DFT results

At the hybrid DFT (HSE06) level, a neutral calcium vacancy (20-fold site) in Ca3Ag2Zn7 (C2/m) (36-atom supercell) shows a mean density of states in a window of roughly ±0.4 eV centred on E_F of 0.379 states/eV per atom.
According to DFT (PBEsol), neutral carbon on the nitrogen site in NbMoCN (P-6m2) (vs. pure elements, 32 atoms/cell) (remark: doubtful: the cell isn't fully relaxed) has an E_f of 1.7 eV.
According to hybrid DFT (HSE06), Fe4Pd4Ni (I4/mmm) has a calculated energy gap of 0.0 eV.
According to HSE12s, an indium substitutional on germanium (4-fold site) in Sr2MgAu4Ge3 (C222) (substituted fraction x = 1/9) has a mean density of states in a window of roughly ±0.4 eV centred on E_F of 0.380 states/eV per atom.
At the MACE-MPA-0 (machine-learned potential) level, Ba3SrPd4Te4 (C2) shows an aggregate shear-wave velocity V_S of 1.756 km s⁻¹ and an elastic Debye temperature θ_D of 188.1 K.
At the DFT (r2SCAN) level, Pb substituting for Ga (next to 2 As and 2 Se) in AgGa3As2Se2 (P-4m2) (1 in 12) shows an energy of substitution of 1.5 eV.
At the DFT (r2SCAN) level, BaPbUCoO6 (F-43m) (remark: doubtful: the cell and its end members may not have kept one structure) shows a mixing enthalpy with respect to Fm-3m Ba2UCoO6 and Fm-3m Pb2UCoO6 of 0.894 meV per atom.
According to DFT (r2SCAN), ordered In0.75Ga0.25Se (Pm-3m) has a mean density of states in a window of roughly ±0.4 eV centred on E_F of 0.377 states/eV per atom.
At the hybrid DFT (HSE06) level, the (001) surface of ZrAg4 (Immm) (7.3 Å film) (remark: doubtful: it includes the strain energy of another functional's geometry) shows a surface energy of 0.8 J/m2.
At the DFT (r2SCAN) level, BaCaCoN2 (C2/m) (remark: doubtful) shows a formation energy of -0.7 eV per atom.
According to DFT (PBEsol), a (0001) thin film of TaNi3 (film thickness ~13 Å) has a mean density of states in a window of roughly ±0.2 eV centred on E_F of 0.429 states/eV per atom.
At the hybrid DFT (HSE06) level, TiW2(1 1 0) surface (I4/mmm) (11.1 Å thick film) shows a vacuum work function of 4.9 eV.
According to PET-OMat-S (machine-learned potential), Sc2AgCd (Pmma) has a volume per atom of 21 Å³/atom.
According to hybrid DFT (HSE06), Pd substituting for Hg in stannite Cu2HgSiTe4 (I-42m) (1 in 4) has a calculated largest eigenvalue gap in the neighborhood of the Fermi level of 0.419 eV and a calculated energy gap between occupied and unoccupied states of 0.000 eV.
When NiB (Cmcm) is measured, the band gap is 0 eV (metallic, no gap). According to hybrid DFT (HSE06), CrB-type nickel monoboride has a calculated energy gap of 0.0 eV.
At the DFT (r2SCAN) level, a tellurium substitutional on bromine (next to 3 Pb) in a sheet of CaPb2Br6 (substituted fraction x = 1/18) (remark: doubtful) shows an ionisation energy of 6.7 eV.